| Crystal | Symmetry | Case | Theory | Remark | Result |
|---|---|---|---|---|---|
| cubic Cs2KRhCl6 | Fm-3m | (110) face, 7.4 Å slab | HSE06 hybrid DFT | - | calculated band-gap energy 3.38 eV |
| tetragonal SrAu2Ge2 | P4/nmm | - | PET-OMat-S (machine-learned potential) | - | E_f -0.51 eV atom⁻¹ |
| rhombohedral Pd2Ni3 | R-3m | (10-11) face, 9.0 Å slab | vdW-DF2 | - | magnetic moment 0.51 μB per atom |
| tetragonal Y2MnNi3Ga4 | P-4m2 | neutral nickel monovacancy (V(Ni)) (5-fold site), 30-atom host supercell, chemical potentials taken from the elemental phases | GGA-PBEsol | - | energy of formation 0.93 eV |
| orthorhombic ZnIn2Se2S2 | Cmm2 | - | vdW-DF-C09 | - | ΘD (elastic) 235.1 K |
| tetragonal yttrium platinum borocarbide (YPt2B2C) | I4/mmm | neutral interstitial carbon (C(i)), 30 atoms/cell | GGA-PBEsol | - | density of states within about 0.4 eV of the Fermi energy 0.272 states/eV per atom |
| tetragonal BaSr2CaSb2O | I4mm | (100) face, 4.9 Å slab | HSE06 hybrid DFT | - | calculated band-gap energy 1.21 eV |
| triclinic Hf4TaSe10 | P-1 | - | optB86b-vdW | - | density of states within about 0.4 eV of the Fermi energy 0.282 states/eV per atom |
| rhombohedral YHfN2 | R-3m | - | GGA-PBEsol | - | V/N 12.6 Å3/atom |
| monoclinic TaSnS4 | P2_1/m | substitutional vanadium impurity at the tantalum site, site fraction 1/4 | rVV10 | - | density of states within about 0.4 eV of the Fermi energy 0.286 states/eV per atom; spin polarization around the Fermi energy 6.53 %; total magnetic moment per cell 1.523 μ_B; max. atomic spin moment ms 1.479 μ_B |
| Ca2Au2Zn | - | thin film exposing the (100) face, with a thickness of about 11 Å, orientation given in the ordered crystal's own axes | BEEF-vdW | - | work function φ 3.08 eV |
| Ag2CuSnSe4 | I-42m | - | BEEF-vdW | - | density of states within about 0.2 eV of the Fermi energy 0.566 states/eV per atom |
| hexagonal Sc3Pd2In3 | P-62m | (10-10) face, 19.2 Å slab | HSE06 hybrid DFT | doubtful: it includes the strain energy of another functional's geometry | surface energy γ 1.53 J m⁻² |
| tetragonal Be12Pd | I4/mmm | neutral hydrogen at an interstitial site (H(i)), 52-site supercell, μ_Be at the Be-rich limit | r2SCAN+SOC | - | energy of formation 1.24 eV |
| In3Al2NP4 | Cm | (010) surface, 5.9 Å film | HSE12+SOC | - | valence band maximum below the vacuum level 6.00 eV |
| cubic AuInSb | F-43m | (110) face, 4.7 Å slab | WC | - | work function φ 4.40 eV |